crystal & space group & case & functional & remark & result \\
\hline
ZrSeTe & P3m1 & sheet, 4 layers & optB88-vdW & - & computed Eg 0.0 eV \\
ZrWC & P3m1 & (11-20) facet, 4.7-Å-thick slab & r2SCAN meta-GGA & - & D(E) averaged from about 0.2 eV below to about 0.2 eV above EF 0.519 states/eV per atom \\
Pb4SnSe5 & I4/mmm & (100) surface, 4.3 Å film & DFT-LDA & - & surface formation energy 0.4 J m-2 \\
MnFe2 & Fmmm & (001) facet, 5.9-Å-thick slab & MEAM (force field) & - & surface formation energy 2.3 J m-2 \\
Zr3TiN2 & Amm2 & (010) facet, 3.8-Å-thick slab & DFT-LDA & doubtful: it includes the strain energy of another functional's geometry & surface formation energy 2.4 J m-2 \\
Y2TaNbO8 & C2 & P dopant on an O site (site 2 of 4), doped with 12.5% phosphorus & r2SCAN meta-GGA & - & cell parameter a 7.035 Å; lattice parameter b 10.82 Å; c-axis length 5.309 Å; mean distance between the dopant and the closest atom 1.980 Å; volumetric strain based on volume per atom 6.431 % \\
ScInGaAlS6 & Cm & - & DFT-LDA & doubtful: it includes the strain energy of another functional's geometry & formation energy per atom -1.1 eV atom⁻¹ \\
Nb2AsP & Imm2 & - & r2SCAN+D3(BJ)-ATM & - & formation energy per atom -1.0 eV atom⁻¹ \\